{"compound": "HfSn2PtSe8", "system": "Sb substitutional on Sn (Sb_Sn) (site 2 of 2) in a sheet, 1 out of 6", "method": "PBEsol", "substitution energy [eV]": 0.75}
{"compound": "C11b Cr2Al", "space_group": "No. 139", "system": "Rh substitutional on Cr (Rh_Cr), 1 out of 18", "method": "MACE-MPA-0 (machine-learned potential)", "substitution energy [eV]": -0.86}
{"compound": "Sr8RhAu2", "space_group": "No. 12", "system": "Pt substitutional on Au (Pt_Au), 1 out of 6", "method": "optB88-vdW", "remark": "doubtful: it includes the strain energy of another functional's geometry", "substitution energy [eV]": -0.34}
{"compound": "Hf2ZrAl", "space_group": "No. 123", "system": "Si substitutional on Al (Si_Al), 1 out of 8", "method": "PET-MAD-S 1.6 (machine-learned potential)", "substitution energy [eV]": -0.41}
{"compound": "Al6As5Sb", "space_group": "No. 115", "system": "Sn substitutional on Al (Sn_Al) (site 3 of 3), 1 out of 12", "method": "r2SCAN", "substitution energy [eV]": 1.78}
{"compound": "A15 V3Ir", "space_group": "Pm-3n", "system": "As substituting for Ir, 1 in 8", "method": "r2SCAN", "substitution energy [eV]": 0.59}
{"compound": "Hf5C4O", "space_group": "No. 12", "system": "B substitutional on C (B_C) (site 1 of 2), 1 out of 12", "method": "PBEsol", "substitution energy [eV]": 0.99}
{"compound": "WAl5", "space_group": "P6322", "system": "Ir substituting for Al (site 3 of 3), 1 in 30", "method": "LDA", "remark": "doubtful: it includes the strain energy of another functional's geometry", "substitution energy [eV]": -0.76}
{"compound": "SrPt2B", "space_group": "No. 153", "system": "P substitutional on B (P_B), 1 out of 9", "method": "PBEsol", "substitution energy [eV]": -1.52}
{"compound": "ScZr4N4", "space_group": "No. 87", "system": "O substitutional on N (O_N), 1 out of 16", "method": "r2SCAN", "substitution energy [eV]": -1.45}
{"compound": "BaCaZnSb2", "space_group": "No. 36", "system": "Te substitutional on Sb (Te_Sb) (8-fold site), 1 out of 12", "method": "PBEsol", "remark": "doubtful", "substitution energy [eV]": -0.54}
{"compound": "Y3AuZn2", "space_group": "No. 164", "system": "Cd substitutional on Au (Cd_Au), 1 out of 6", "method": "PBEsol", "substitution energy [eV]": 1.08}
{"compound": "AgAuGa2Se4", "space_group": "I-4", "system": "Si substituting for Ga (site 1 of 2), 1 in 10", "method": "HSE06", "substitution energy [eV]": 2.02}
{"compound": "Cs3RbCd2Pb2", "space_group": "No. 6", "system": "In substitutional on Pb (In_Pb) (site 2 of 2), 1 out of 8", "method": "PBEsol", "substitution energy [eV]": 0.65}
{"compound": "SrCa11", "space_group": "No. 123", "system": "Ba substitutional on Ca (Ba_Ca) (site 3 of 5), 1 out of 22", "method": "PBEsol", "substitution energy [eV]": 0.15}
{"compound": "Ca6TaO8", "space_group": "No. 139", "system": "N substitutional on O (N_O) (6-fold site), 1 out of 16", "method": "SevenNet-0 (machine-learned potential)", "substitution energy [eV]": 2.24}
{"compound": "Nb3B4", "space_group": "C2/m", "system": "Cl substituting for B (9-fold site), 1 in 20", "method": "HSE06", "substitution energy [eV]": 5.83}
{"compound": "5H-CaAlSi", "system": "As substitutional on Si (As_Si) (site 3 of 3), 1 out of 20", "method": "MS-B86bl", "remark": "doubtful: it includes the strain energy of another functional's geometry", "substitution energy [eV]": -0.51}
{"compound": "BaLaTi2O5", "space_group": "P4/mmm", "system": "Hf substituting for Ba, 1 in 4", "method": "PET-OMAD-S (machine-learned potential)", "substitution energy [eV]": 3.09}
{"compound": "RhNiP", "space_group": "No. 129", "system": "Au substitutional on Ni (Au_Ni), 1 out of 8", "method": "AM05", "remark": "doubtful: it includes the strain energy of another functional's geometry", "substitution energy [eV]": 3.02}
{"compound": "LiHAlPO5", "space_group": "P-1", "system": "Sn substituting for P, 1 in 4", "method": "r2SCAN", "substitution energy [eV]": 7.12}
{"compound": "B5N4P", "space_group": "No. 44", "system": "Si substitutional on N (Si_N) (site 2 of 2), 1 out of 20", "method": "HSE06", "remark": "doubtful: it includes the strain energy of another functional's geometry", "substitution energy [eV]": 8.05}
{"compound": "ScRhCu2", "space_group": "No. 123", "system": "Ru substitutional on Rh (Ru_Rh), 1 out of 8", "method": "PET-OMat-S (machine-learned potential)", "substitution energy [eV]": 0.94}
{"compound": "Fe2CoPd9", "space_group": "No. 123", "system": "Zn substitutional on Co (Zn_Co), 1 out of 4", "method": "PET-OMat-S (machine-learned potential)", "substitution energy [eV]": -1.53}
{"compound": "Ti2PtNiSi2", "space_group": "R3m", "system": "Nb substituting for Ti (10-fold site), 1 in 8", "method": "SG4", "remark": "doubtful: it includes the strain energy of another functional's geometry", "substitution energy [eV]": 1.18}
{"compound": "Sc2SbS", "space_group": "No. 166", "system": "Se substitutional on S (Se_S), 1 out of 7", "method": "HSE06", "remark": "doubtful: it includes the strain energy of another functional's geometry", "substitution energy [eV]": 0.38}
{"compound": "Cr4VTe8", "space_group": "P-3m1", "system": "Se substituting for Te (3-fold site), 1 in 16", "method": "LDA", "remark": "doubtful: it includes the strain energy of another functional's geometry", "substitution energy [eV]": -0.50}
{"compound": "InN", "system": "Mn substitutional on In (Mn_In), 1 out of 18", "method": "PET-OMat-S (machine-learned potential)", "substitution energy [eV]": 0.51}
{"compound": "InGa7P8", "space_group": "Amm2", "system": "N substituting for P (site 3 of 4), 1 in 16", "method": "PET-OMat-S (machine-learned potential)", "substitution energy [eV]": 1.14}
{"compound": "Pb7S2Se3Te2", "space_group": "No. 2", "system": "I substitutional on Se (I_Se) (site 1 of 2), 1 out of 6", "method": "PBEsol", "substitution energy [eV]": 0.33}
{"compound": "3C-SiC", "space_group": "F-43m", "system": "Te substituting for Si, 1 in 16", "method": "PBEsol", "substitution energy [eV]": 6.32}
{"compound": "Mg2RhNiSb2", "space_group": "C2/c", "system": "Bi substituting for Sb, 1 in 8", "method": "MACE-MPA-0 (machine-learned potential)", "substitution energy [eV]": 0.60}